| Compound | Symmetry | Theory | E_f [eV per atom] | experiment |
|---|---|---|---|---|
| TiN | - | SevenNet-l3i5 (machine-learned potential) | -1.78 | formation enthalpy = -336 kJ/mol, or -1.74 eV/atom (NaCl type, 298 K) |
| 1T-SnSSe | - | rev-vdW-DF2 | -0.38 | - |
| GdCu2P2 | P4/nmm | PBE+U | -0.62 | - |
| ScAlGa2N4 | Pm | PBE | -0.92 | - |